Calculated properties

According to DFT (r2SCAN), Rh₄MgSc₂Y (R3̄m, #166) (remark: metallic, and in good metals electrons carry most of the heat) has a bulk modulus divided by modulus of rigidity of 2.44, a longitudinal wave speed cL of 5.24 km/s, a sound velocity vT (shear mode) of 2.70 km/s, an average sound speed v_avg of 3.02 km/s, a Debye temperature θD of 351 K and a minimum lattice thermal conductivity of 0.90 W m⁻¹ K⁻¹.

At the DFT (r2SCAN) level, HgKF₆ (P1̄, #2) shows a formation energy per atom of -1.4 eV/atom.